{"formula": "the gas-phase dissociative ionization e⁻ + Cu(acac)(NCMe) → Cu(acac)⁺ + MeCN + 2 e⁻", "case": "NCMe: acetonitrile, acac: acetylacetonato", "xc": "r2SCAN-D4//ωB97X-D3(BJ)", "remark": "not checked against measurements; the double hybrid and the other functionals disagree", "thermochemical threshold at 0 K [eV]": 8.73}
{"formula": "a-SiCN:H with 39 at.% H (modeled as Si36N22C28H54)", "case": "reaction Si-H + CH3OH → Si-OCH3 + H2 of one molecule with one Si-H bond, mean over 3 typical bonds", "xc": "r2SCAN+rVV10", "remark": "this method missed its lab check on reaction energies; the glass is a bond-switching model", "ΔE_rxn (vs. free molecule + empty glass, by-product removed to the gas phase, negative = favourable) [eV]": -1.06}
{"formula": "gold", "sg": "Fm-3m, #225", "case": "suspended (111)-oriented film, 1.43 nm in thickness,, 6 atomic layers, 300 K, current along [1-21]", "xc": "RPBE on rescaled r2SCAN geometries", "remark": "not checked against measurements", "ballistic conductance per unit width [G₀/nm]": 15.4, "ballistic conductance per unit cross-sectional area [×10¹⁵ S/m²]": 0.821, "ballistic G/A as a fraction of the bulk value": 0.982, "bulk-normalized conductivity (CRTA, same τ as bulk)": 0.987}
{"formula": "the reaction Ru(cyclo[CCHCHCHCHCH])(chd)* → Ru(chd)* + cyclo[CCHCHCHCHCH]* on Ru(0001) precovered with 7.5 CO per nm²", "case": "1.59 nm² cell, chd: 1,3-cyclohexadiene", "xc": "optB88-vdW//rev-vdW-DF2", "remark": "the same calculation in rev-vdW-DF2 missed its lab check on clean surfaces' barriers", "barrier height from the adsorbed reactant to the transition state [eV]": 0.63, "Ea of the reverse step, with the products adsorbed apart as the reference [eV]": 0.37}
{"formula": "gaseous HfEt", "case": "name: ethylhafnium", "xc": "ωB97M-V without VV10//ωB97X-D3(BJ)", "remark": "not checked against measurements", "isotropic static electronic polarizability [Å^3]": 17.3}
{"formula": "pentatitanium trisilicide", "sg": "P63/mcm, #193", "case": "point defect V_Si", "xc": "r²SCAN", "remark": "it's magnetic in only some functionals", "Ω_rel (supercell size: 192 sites) [Å^3]": -4.8, "vacancy-to-nearest-Ti distance [angstrom]": 2.51}
{"formula": "gas-phase dissociation AlMe2(OSiH3)⁻ → AlMe(OSiH3) + CH3⁻", "xc": "ωB97M-V//ωB97X-D3(BJ)", "remark": "not checked against measurements", "energy of dissociation at 0 K [eV]": 3.57}
{"formula": "amorphous In-Ga-O with In:Ga = 3:1", "case": "O atom (bonded to 3 In; 3.04 Å from the defect) at interstitial H (charge +1; as a hydroxyl; nearest metals In at 2.4 Å, Ga at 2.6 Å, In at 2.7 Å, In at 2.9 Å and Ga at 3.2 Å)", "xc": "LAK on r2SCAN geometries", "remark": "such values missed their lab check; a learned potential made the glass", "nuclear quadrupole coupling constant C_Q of ¹⁷O [MHz]": -3.74}
{"formula": "chlorinated monoclinic HfO2(-111), with 9.2 Cl per nm²", "case": "ligand transfer Cl* + Al(CH3)3 → CH3* + AlCl(CH3)2, which hands CH3 to a top Hf atom (originally bonded to 4 O and 3 Cl), 1.31 nm² cell", "xc": "transition-state theory on HSE06-D3(BJ)//r2SCAN+rVV10", "remark": "r2SCAN+rVV10 missed its lab check on barriers; a lower path may exist; includes the strain of a crowded layer", "common logarithm of the reaction frequency per free site in s⁻¹ at 150 °C, gas supplied at 1 Torr": -9.1, "common logarithm of the reaction frequency per free site in s⁻¹ at 250 °C, gas supplied at 1 Torr": -7.6, "common logarithm of the reaction frequency per free site in s⁻¹ at 350 °C, gas supplied at 1 Torr": -6.5, "log10 of the unimolecular rate constant in s⁻¹ at 150 °C, adsorbed state to transition state": -4.8, "log10 of the unimolecular rate constant in s⁻¹ at 250 °C, adsorbed state to transition state": -1.8, "log10 of the unimolecular rate constant in s⁻¹ at 350 °C, adsorbed state to transition state": 0.2}
{"formula": "charge-compensated Y/Ce co-doped polar orthorhombic Hf0.5Zr0.5O2 (Pca2_1) with Y on 12.5% and Ce on 6.25% of cation sites and vacancies on 3.12% of O sites", "case": "stress-free, one quasi-random Hf13Zr13Y4Ce2O62 cell, single domain, axis 1 the long one and 3 along the polarization as counted from fluorite", "xc": "r²SCAN", "remark": "not checked against measurements; the polar phase is strongly distorted; a more distorted form of the stress-free polar phase is lower; functionals disagree widely", "33 component of the piezoelectric stress tensor e [C m⁻²]": -0.36}
{"formula": "amorphous mixed oxide of indium, gallium and zinc in the atomic proportions 2:1:1", "case": "O atom (bonded to 2 In and 1 Ga; to 3 In and 1 Ga without the defect; 2.22 Å from the defect) at an O vacancy (charge +2; the missing O was bonded to 2 In and 1 Ga; nearest metals In at 2.2 Å, Ga at 2.7 Å, Zn at 2.7 Å, In at 2.7 Å and Zn at 3.0 Å)", "xc": "r²SCAN", "remark": "such values missed their lab check; a learned potential made the glass", "nuclear quadrupole coupling constant C_Q of ¹⁷O [MHz]": -4.11, "η (EFG)": 0.65}
{"formula": "OH/4H-SiC(0001) (1 OH on every top-layer Si)", "case": "Hf atom (in C6H18HfN3; bonded to 3 N, and to 3 O of the surface) of the adsorbed product of the step O-H* + Hf(NMe2)4 → O-Hf(NMe2)3* + HNMe2, coverage 1.02 per nm²", "xc": "r2SCAN ΔSCF on r2SCAN+rVV10 geometries", "remark": "not checked against measurements; an idealized termination; the product may have lower forms; less sure for a transition metal in a compound", "change in hafnium 4f7/2 binding energy from Hf bound to 4 N in tetrakis(dimethylamino)hafnium gas [eV]": 0.18, "initial-state part of the Hf 4f7/2 shift (relative to Hf bonded to 4 N in gaseous Hf(NMe2)4) [eV]": 1.13, "final-state (screening) part of the Hf 4f7/2 shift (relative to Hf bonded to 4 N in gaseous Hf(NMe2)4) [eV]": -0.95}
{"formula": "amorphous mixed oxide of indium, gallium and zinc in the atomic proportions 1:1:2", "case": "O atom (bonded to 2 In, 1 Ga and 1 Zn; 3.23 Å from the defect) at interstitial H (charge -1; as a hydroxyl; nearest metals Ga at 2.5 Å, In at 2.7 Å, Ga at 2.8 Å, In at 3.0 Å and Zn at 3.1 Å)", "xc": "r²SCAN", "remark": "not checked against measurements; a learned potential made the glass; the structure isn't a minimum in HSE06; metals trap two of the electrons, and in HSE06 such forms are almost never as stable as charge +1; includes a lasting rearrangement of the glass; without the cell's charged background, about 0.2 eV higher per unit of positive charge; with the core hole its sign may differ", "initial-state O 1s core-level binding energy shift relative to the O average in the defect-free film [eV]": 0.51, "initial-state contribution to the O 1s binding energy shift, referenced to the same atom with no defect present [eV]": 0.26}
{"formula": "zinc-blende BP", "sg": "F-43m", "case": "C on P's site, charge -1, no free-carrier scattering, 1e20 defects/cm³", "xc": "HSE06 (partly with r2SCAN force constants) + T-matrix and Boltzmann transport", "remark": "the same calculation in r2SCAN missed its lab check on dopants that give free carriers; from a small supercell, whose images affect the defect strongly", "⟨τph-def⁻¹⟩ at 1.5 THz (mass difference only) [ns⁻¹]": 0.012, "⟨τph-def⁻¹⟩ at 2 THz (mass difference only) [ns⁻¹]": 0.039, "⟨τph-def⁻¹⟩ at 3 THz (mass difference only) [ns⁻¹]": 0.20, "⟨τph-def⁻¹⟩ at 4 THz (mass difference only) [ns⁻¹]": 0.62, "⟨τph-def⁻¹⟩ at 6 THz (mass difference only) [ns⁻¹]": 3.5, "⟨τph-def⁻¹⟩ at 8 THz (mass difference only) [ns⁻¹]": 16}
{"formula": "isolated neutral Na–Si diatomic system", "case": "lowest electronic state found", "xc": "scalar-relativistic r2SCAN", "ε_HOMO(R = 0.35 Å) [eV]": -4.89, "ε_HOMO(R = 0.4 Å) [eV]": -5.08, "ε_HOMO(R = 0.45 Å) [eV]": -5.29, "ε_HOMO(R = 0.5 Å) [eV]": -5.53, "ε_HOMO(R = 0.6 Å) [eV]": -4.97, "ε_HOMO(R = 0.7 Å) [eV]": -4.17}
{"formula": "Rh2Ge", "sg": "Pnma, #62", "case": "r2SCAN structure, axes b < a < c", "xc": "HSE06", "Sharvin conductance per unit area through the (001) plane [×10¹⁵ S/m²]": 0.447, "Sharvin conductance per unit area through the (100) plane [×10¹⁵ S/m²]": 0.406, "Sharvin conductance per unit area through the (010) plane [×10¹⁵ S/m²]": 0.422, "Sharvin conductance per unit area through the (110) plane [×10¹⁵ S/m²]": 0.430, "Sharvin conductance per unit area through the (101) plane [×10¹⁵ S/m²]": 0.432, "Sharvin conductance per unit area through the (011) plane [×10¹⁵ S/m²]": 0.448}
{"formula": "COS on θ = 0.25 ML O (fcc hollows, 2×2) on Ir(111)", "case": "coverage 0.98 per nm², intact", "xc": "r2SCAN+rVV10", "remark": "at best metastable, as a reacted form is lower in r2SCAN+rVV10", "sum of the net atomic Bader charges over the adsorbate [e]": -0.23, "work function change upon adsorption [eV]": 0.30}
{"formula": "gas-phase reaction SeH(iBu) → SeH2 + Me2C=CH2", "xc": "ωB97M-V//PBE0-D3(BJ) in PySCF", "remark": "not checked against measurements", "ΔrH(298 K) [kJ/mol]": 67.4}
{"formula": "interstitial S atom located within the sheet of suspended monolayer GaS", "xc": "r2SCAN+rVV10", "remark": "not checked against measurements", "neutral-defect formation energy with μ_S from α-S [eV]": 0.28, "zero-charge formation energy in Ga-rich growth conditions [eV]": 1.75, "zero-charge formation energy in S-rich growth conditions [eV]": 0.28}
{"formula": "α-cristobalite SiO2(101) with 4.9 Q³ silanols/nm²", "case": "O atom (in Cl2HfO; bonded to Hf; accepting an H bond from O) of the adsorbed product of the step O-HfCl3* + O → O-HfOCl2* + Cl (earlier: HfCl4 binds at O-H and loses Cl as HCl), coverage 0.61 per nm²", "xc": "r2SCAN ΔSCF on r2SCAN+rVV10 geometries", "remark": "not checked against measurements; the product may have lower forms; less sure, as electrons probably drifted into a level that the hole pulls down; about the mean of a spin-split line", "O 1s chemical shift referenced to the oxygen atom bonded to 2 H in the free H2O molecule [eV]": -3.17, "O 1s BE shift due to final-state effects, referenced to O with 2 bonded H neighbors in H2O vapor [eV]": -4.43}
{"formula": "CH3NH* → CH3* + NH* reaction on silicon-terminated MnP-type RhSi(011) (axes b < a < c)", "xc": "optB88-vdW//rev-vdW-DF2", "remark": "not checked against measurements", "energy of reaction with all species adsorbed separately [eV]": 0.49}
{"formula": "the reaction HCl* → Cl* + H* on Si-terminated C54-TiSi2(111) precovered with 10.3 Cl per nm²", "case": "1.36 nm² cell", "xc": "optB88-vdW//rev-vdW-DF2", "remark": "the same calculation in rev-vdW-DF2 missed its lab check on clean surfaces' barriers; the layer has a lower arrangement that the search missed; the surface itself rearranges; counts from the reactant's rearranged layer; may include a further rebuilding of the surface; the saddle is mainly another motion than the bond's breaking", "ETS − E(gas-phase reactant) [eV]": 0.46, "ΔETS relative to the clean surface (gas-phase reference for both) [eV]": 0.61}
{"formula": "RuTi", "sg": "Pm-3m, #221", "case": "aluminum diffusion by exchange with a vacancy, on Ru's site, paired with a vacancy of Ru, rich limits set by the pure elements or spontaneous vacancies, ignoring other compounds", "xc": "PBEsol on r2SCAN geometries", "remark": "the same calculation in r2SCAN missed its lab check; a structure wasn't relaxed in its final electronic state; an upper bound; diffusion in real samples may be far faster", "activation energy of diffusion with equilibrium vacancies, Ru-rich [eV]": 6.89, "activation energy of diffusion with equilibrium vacancies, Ti-rich [eV]": 5.38}
{"formula": "Br in place of one Al atom 1.1 Å below the Al-terminated Al3Ti(110) surface", "case": "Br relaxes off the site", "xc": "rev-vdW-DF2", "remark": "this method missed its lab check on pure metals", "Br_Al defect formation energy with chemical potentials fixed by gas-phase HBr minus ½ H2 for Br and the elemental solid for Al [eV]": 0.44, "segregation energy relative to the equivalent site 4.0 Å below the surface (negative if this site is favored) [eV]": -1.17}